Compound	Symmetry	Case	Theory	Result
Ni2In	Cmcm	-1.5% [100] uniaxial strain	DFT (PBEsol)	reflectance at 589 nm 53.73 %; refractive index at 589 nm 1.900; extinction coefficient at 589 nm 2.831; refractive index at 193 nm 1.311; extinction coefficient at 193 nm 2.275
NbSn2S3Se3	R3	at 6 gigapascals	r2SCAN+rVV10	reflectance at 589 nm 33.35 %; refractive index at 589 nm 3.125; extinction coefficient at 589 nm 1.318; refractive index at 193 nm 1.864; extinction coefficient at 193 nm 2.459
CaSn2Zn3O6	P4mm	-	rev-vdW-DF2	reflectance at 589 nm 20.02 %; refractive index at 589 nm 2.506; extinction coefficient at 589 nm 0.490; refractive index at 193 nm 1.768; extinction coefficient at 193 nm 0.967
Lu3NiAl3Ge2	P-62m	-	r2SCAN meta-GGA	reflectance at 589 nm 48.72 %; refractive index at 589 nm 3.566; extinction coefficient at 589 nm 2.640; refractive index at 193 nm 1.226; extinction coefficient at 193 nm 2.288
ilmenite-type ZnGeO3	R-3	-2.25% biaxial strain in the (11-20) plane	HSE06+BSE	reflectance at 589 nm 11.17 %; refractive index at 589 nm 2.004
Cu3BiTe4	P-43m	-	r2SCAN meta-GGA	reflectance at 589 nm 32.11 %; refractive index at 589 nm 2.728; extinction coefficient at 589 nm 1.474; refractive index at 193 nm 1.371; extinction coefficient at 193 nm 1.829
Nb3Co2NiSi3	P3m1	+2% [0001] uniaxial strain	SCAN	reflectance at 589 nm 49.11 %; refractive index at 589 nm 4.815; extinction coefficient at 589 nm 2.008; refractive index at 193 nm 1.515; extinction coefficient at 193 nm 2.613
Pb2Sn2STe3	P4/mmm	-	DFT (PBEsol)	reflectance at 589 nm 68.39 %; refractive index at 589 nm 4.209; extinction coefficient at 589 nm 5.111; refractive index at 193 nm 1.290; extinction coefficient at 193 nm 1.857
YO2	I4_1/amd	-	DFT (PBEsol)	reflectance at 589 nm 36.04 %; refractive index at 589 nm 1.015; extinction coefficient at 589 nm 1.512; refractive index at 193 nm 2.186; extinction coefficient at 193 nm 0.104
Ag2HgSnS2Se2	Fmm2	-	TM	reflectance at 589 nm 27.31 %; refractive index at 589 nm 2.920; refractive index at 193 nm 2.100; extinction coefficient at 193 nm 1.816
Ru3Cu2Al5	P2/m	-	r2SCAN meta-GGA	reflectance at 589 nm 52.19 %; refractive index at 589 nm 3.072; extinction coefficient at 589 nm 3.020; refractive index at 193 nm 2.386; extinction coefficient at 193 nm 1.955
NiCo5Al4	P4/mmm	at 5 gigapascals	DFT (PBEsol)	reflectance at 589 nm 55.72 %; refractive index at 589 nm 2.408; extinction coefficient at 589 nm 3.184; refractive index at 193 nm 2.091; extinction coefficient at 193 nm 2.040
Sr3PbSn2O9	P-3m1	-	r2SCAN meta-GGA	reflectance at 589 nm 13.87 %; refractive index at 589 nm 2.166; extinction coefficient at 589 nm 0.190; refractive index at 193 nm 2.640; extinction coefficient at 193 nm 0.623
Rh5GaAs	P4/mmm	cell parameters taken from Pt5GaAs	DFT (PBEsol)	reflectance at 589 nm 59.90 %; refractive index at 589 nm 3.148; extinction coefficient at 589 nm 3.768; extinction coefficient at 193 nm 1.720
Ti3FeRh2	P4/mmm	-	DFT-LDA	reflectance at 589 nm 54.83 %; refractive index at 589 nm 3.809; extinction coefficient at 589 nm 3.256; refractive index at 193 nm 0.851; extinction coefficient at 193 nm 2.455
PdCu2Zn2	R-3m	-	DFT (PBEsol)	reflectance at 589 nm 73.97 %; refractive index at 589 nm 1.094; extinction coefficient at 589 nm 3.525; refractive index at 193 nm 1.297; extinction coefficient at 193 nm 1.599